DFT results

formula  space group  system  method  Mn–C interatomic distance (most energetically favourable geometry identified) [Å]
Ru  P6_3/mmc, #194  substitutional-interstitial Mn-C pair (Mn on the Ru site), 96-site supercell  r²SCAN  1.97